Simulation summary

Ta5Ni (10-1) in C2/m, nonmagnetic calculation | r²SCAN | surface energy 2.80 J/m²
In2TeS2 (100) in Cc | r2SCAN+rVV10 (remark: may be polar) | surface energy 0.57 J/m²
Zr2VAl3 in R-3m, (02-21) surface | r²SCAN | surface energy 1.93 J/m²
ordered Mg0.8Cd0.2Se (170) in Cmc21 | r2SCAN+rVV10 | surface energy 0.57 J/m²
Zr8C4O3 in R-3m, (0001) surface | LDA | surface energy 1.85 J/m²
Ca3Au3In (511) in Pnma | PBEsol | surface energy 0.85 J/m²
MnCo2Ga8 (110) in Cmmm | r²SCAN | surface energy 1.23 J/m²
Ti3C2As (10-10) in P63/mmc | PBEsol | surface energy 1.96 J/m²
Au4Sb2O5 (101) in Pnna | r²SCAN | surface energy 0.31 J/m²
BaLaO in P4/nmm, (103) surface | r²SCAN | surface energy 0.46 J/m²
VSe2I2 (101) in C2/m | r2SCAN+rVV10 | surface energy 0.21 J/m²
Sr4Bi3 in I-43d, (100) surface | PBEsol | surface energy 0.52 J/m²